- Ti2IrPtGe2 (space group P-4m2, tetragonal): r2SCAN, with faces that a learned potential relaxed and DFT didn't 5 nm particle formation energy from slabs optimized with a machine learning potential rather than DFT -0.584 eV per atom